Computed values

[AM05] cubic ScNiAs (scandium nickel arsenide) (space group F-43m), -1% biaxial strain in the (001) plane: strain energy per atom = 2.545 meV per atom, average in-plane normal stress (+ tensile, − compressive) = -2.598 GPa
[DFT-PBEsol] monoclinic CaCdAl8O14 (calcium cadmium aluminum oxide) (space group C2), -0.75% uniaxial strain along [010]: lowest optical-branch frequency at the BZ center (negative for an imaginary mode) = 70.63 cm-1, average high-frequency dielectric constant = 2.982, isotropically averaged refractive index n(λ → ∞) = 1.727
[DFT-PBEsol] tetragonal Zr3AuZn2 intermetallic (space group P4/mmm): mass density = 9.075 g/cc, ⟨dNN⟩ = 2.865 Å, length of lattice vector a = 3.271 Å, lattice parameter c = 10.29 Å, mean distance between the gold site and the 8 closest atoms = 2.936 Å
[rSCAN] tetragonal Ti2AlSb3 (titanium aluminum antimonide) (space group P-4m2): theoretical Eg = 0.00 eV
[PET-OMat-S (machine-learned potential)] tetragonal SrHf2Pt2 intermetallic (space group I4/mmm): C44 = 36.94 GPa, Poisson's ratio (Hill) = 0.318, longitudinal wave speed cL in a polycrystal = 3.591 km s⁻¹, polycrystalline shear wave velocity = 1.855 km s⁻¹, Debye temperature from elastic constants = 215.0 K
[SevenNet-l3i5 (machine-learned potential)] rhombohedral CaHOF (space group R3m), -0.8% biaxial strain in the (0001) plane: strain energy per atom = 0.672 meV per atom, average in-plane normal stress (+ tensile, − compressive) = -0.977 GPa
[MACE-MPA-0 (machine-learned potential)] AgHg2GaTe4 (space group I-42m): heat of formation = -0.25 eV atom⁻¹
[SevenNet-0 (machine-learned potential)] cubic W3Ir intermetallic (space group Pm-3n), on the lattice of Cr3Ir: lowest optical-branch frequency at the BZ center (negative for an imaginary mode) = 117.9 cm-1
[LDA (VWN)] tetragonal HfNb3 intermetallic (space group P4/mmm): electronic DOS in a window of about ±0.2 eV centered on the Fermi energy = 1.718 states/eV per atom, average vF = 4.212 10⁵ m/s
[DSH] beta-Al2TiO5 (space group Cmcm): theoretical Eg = 6.49 eV
[DFT-HSE06] monoclinic SrMg3SnN4 (strontium magnesium tin nitride) (space group Cm): volume = 14.1 Å3/atom
[HSE06+D3(BJ)] Ta2MoVS8 (space group Pmm2): theoretical Eg = 0.00 eV